Calculated properties

Hf2PdCu [P4/mmm]; PBEsol; bulk modulus B_0 155 GPa
Sb3TeSe [P2/m]; PET-MAD-S 1.6 (machine-learned potential) (remark: doubtful: it relaxed to a cell whose proportions differ from the given one's by over 8%); bulk modulus B_0 43 GPa